Computed values

Crystal, Space group, Case, Functional, Remark, Net spin on the atom (in its Voronoi cell) [electrons]
ferroelectric orthorhombic HfO₂, -, "substitutional Si impurity at the Hf site paired with a substitutional Ta impurity at the Hf site, charge -2, spin 1/2, about C1 symmetry, nucleus: Si with 3 O at 1.75 to 1.83 Å, part of the defect, 3.6 Å from the atom with the most spin", DFT-HSE06, the electron may be partly the host's own, 0.000
4H-SiC, P6₃mc, "substitutional Ga impurity at the Si site paired with a C vacancy defect, 4H polytype, charge 0, spin 1/2, on the hexagonal site of Si and the quasi-cubic site of C, about Cs symmetry, nucleus: Si with 4 C at 1.88 to 1.91 Å, 3.05 Å from the atom with the most spin", PBEsol on HSE06 geometries, -, 0.017